{"compound": "ZnNi8", "space_group": "P-1, no. 2", "method": "r2SCAN+rVV10", "magnetization M [μ_B/atom]": 0.55}